DFT results

Q: What does HSEsol give for the (101) surface of Ti<sub>5</sub>In<sub>4</sub>Al (P4/mmm) (8.7 Å thick film) (remark: doubtful: it includes the strain energy of another functional's geometry)?
A: The specific surface energy is 1.85 J/m^2.